Computed values

According to r²SCAN, Zr5Sb3P (space group P63/mcm) has an electrons per atom (filled shells, P 3p) of 3.7 and a band centre from the Fermi level (filled shells, P 3p) of -4.28 eV.
According to r²SCAN+U, AgCoScF₆ (silver cobalt scandium fluoride) (space group #163) has an electrons per atom (filled shells, Ag 4d) of 10, a band centre from the valence band top (filled shells, Ag 4d) of -0.64 eV, an electrons per atom (filled shells, Co 3d) of 7.1, a band centre from the valence band top (filled shells, Co 3d) of -2.70 eV, an electrons per atom (filled shells, Sc 3d) of 1.0 and a band centre from the valence band top (filled shells, Sc 3d) of -5.00 eV.
According to r²SCAN+rVV10, ordered Ba₀.₂₅Ca₀.₇₅Te (space group #194) has an electrons per atom (filled shells, Ba 5p) of 6.0, a band centre from the valence band top (filled shells, Ba 5p) of -13.08 eV, an electrons per atom (filled shells, Te 5s) of 1.8, a band centre from the valence band top (filled shells, Te 5s) of -10.00 eV, an electrons per atom (filled shells, Te 5p) of 5.4 and a band centre from the valence band top (filled shells, Te 5p) of -1.60 eV.
At the r²SCAN level, La3Rh2Sn7 (space group Cmmm) shows an electrons per atom (filled shells, Sn 5s) of 1.4, a band centre from the Fermi level (filled shells, Sn 5s) of -7.41 eV, an electrons per atom (filled shells, Sn 5p) of 2.6 and a band centre from the Fermi level (filled shells, Sn 5p) of -2.69 eV.
According to r²SCAN, Tl₆PoO₆ (space group #148) has an electrons per atom (filled shells, O 2p) of 4.9 and a band centre from the valence band top (filled shells, O 2p) of -2.23 eV.
At the r²SCAN+rVV10 level, C₁₃H₁₃N₃O₃ (space group #2) shows an electrons per atom (filled shells, N 2p) of 2.8 and a band centre from the valence band top (filled shells, N 2p) of -6.16 eV.
According to r²SCAN, LaPtAu₁₁ intermetallic (space group #12) has an electrons per atom (filled shells, La 5d) of 1.9, a band centre from the Fermi level (filled shells, La 5d) of -3.69 eV, an electrons per atom (filled shells, La 4f) of 0.2, a band centre from the Fermi level (filled shells, La 4f) of -2.63 eV, an electrons per atom (filled shells, Pt 5d) of 9.2 and a band centre from the Fermi level (filled shells, Pt 5d) of -2.95 eV.
At the r²SCAN+U level, Ba2MnPtO6 (space group P-3m1) shows an electrons per atom (filled shells, O 2p) of 5.0 and a band centre from the valence band top (filled shells, O 2p) of -2.81 eV.
At the r²SCAN level, La₄Al₃Si (lanthanum aluminum silicide) (space group #25) shows an electrons per atom (filled shells, La 5d) of 2.1, a band centre from the Fermi level (filled shells, La 5d) of -1.35 eV, an electrons per atom (filled shells, La 4f) of 0.1, a band centre from the Fermi level (filled shells, La 4f) of -1.06 eV, an electrons per atom (filled shells, Al 3p) of 2.2 and a band centre from the Fermi level (filled shells, Al 3p) of -1.54 eV.
At the r²SCAN level, Sc₃RhC₄ (scandium rhodium carbide) (space group #12) shows an electrons per atom (filled shells, Sc 3d) of 1.8, a band centre from the Fermi level (filled shells, Sc 3d) of -3.09 eV, an electrons per atom (filled shells, Rh 4d) of 8.0, a band centre from the Fermi level (filled shells, Rh 4d) of -3.31 eV, an electrons per atom (filled shells, C 2p) of 3.3 and a band centre from the Fermi level (filled shells, C 2p) of -4.58 eV.
At the r²SCAN level, NbMoB₂ (niobium molybdenum boride) (space group #26) shows an electrons per atom (filled shells, Nb 4d) of 4.1, a band centre from the Fermi level (filled shells, Nb 4d) of -3.63 eV, an electrons per atom (filled shells, Mo 4d) of 5.1, a band centre from the Fermi level (filled shells, Mo 4d) of -3.52 eV, an electrons per atom (filled shells, B 2p) of 2.5 and a band centre from the Fermi level (filled shells, B 2p) of -4.96 eV.
According to r²SCAN, Ba₄Pd₃Zn intermetallic (space group #25) has an electrons per atom (filled shells, Ba 5p) of 6.0, a band centre from the Fermi level (filled shells, Ba 5p) of -14.11 eV, an electrons per atom (filled shells, Pd 4d) of 9.7, a band centre from the Fermi level (filled shells, Pd 4d) of -2.64 eV, an electrons per atom (filled shells, Zn 3d) of 10 and a band centre from the Fermi level (filled shells, Zn 3d) of -7.43 eV.